First-principles data

We ran DFT-r2SCAN on Ca3UN4 (space group I4/mmm) and found that its volume per atom is 14.7 Å3/atom.

We ran r2SCAN, by a search for non-collinear orders on DyFe2B2 (space group Fddd) (remark: 4f moments left out) and found that its total magnetic moment allowing for noncollinear order is 0.00 μB per formula unit.

We ran DFT-HSE06 on Zn4OTe3 (space group P-43m) and found that its computed Eg^dir is 0.30 eV.

We ran DFT-HSE06 on silicon(II) sulfide (space group Pnma) and found that its computed Eg^dir is 1.38 eV.